Simulation summary

Compound & Space group & Case & Functional & Remark & Result \\
\hline
monoclinic Nb$_{8}$ReN$_{9}$ & Cm, no. 8 & pair arrangement: intermediate & HSE06 hybrid DFT & doubtful: it includes the strain energy of another functional's geometry & interaction energy of the pair (negative for attraction) 0.755 eV \\
WAl & - & film, in (001) orientation,, ~12 Å thick ({100} of the parent cubic lattice), outermost Al replaced by Pt & optB88-vdW & - & work function 5.33 eV \\
SrNi2TeO6 & R3 & neutral Cu interstitial, 40-atom cell & HSE06 hybrid DFT & doubtful & calculated widest gap near the Fermi level 1.199 eV \\
orthorhombic perovskite BaTiO$_{3}$ & - & Lu$_{\mathrm{Ba}}$, 25% Lu substitution & DFT (PBEsol) & doubtful & net spin moment of the cell 0.444 μB; largest spin moment on one atom 0.090 μB \\